Simulation summary

| crystal | space group | case | theory | remark | defect site energy at a distance of 4.1 Å from the central plane of the fault in the anion-face direction (coordination: 4 Si, 6 C) [eV] | defect site energy at a distance of 8.5 Å from the central plane of the fault in the anion-face direction (coordination: 4 C) [eV] | site energy at 8.5 Å from the fault center toward the cation face, next to 4 Si and 6 C [eV] | site energy E_site for a position adjacent to 4 C and offset 9.1 Å from the middle of the fault toward the cation-polar face [eV] | defect site energy at a distance of 9.1 Å from the central plane of the fault in the anion-face direction (coordination: 4 Si, 6 C) [eV] |
|---|---|---|---|---|---|---|---|---|---|
| SiC | P63mc | interstitial Na at the stacking fault (4,1) on (0001), 4H polytype, Zhdanov numbers counted towards the Si face, charge +1, relative to its lowest site in the bulk on the polar fault's lower-energy side | r²SCAN (VASP) | not checked against measurements; uncertain by about 0.005 eV from the potential step across the fault | 1.795 | 1.400 | 1.842 | 1.465 | 1.777 |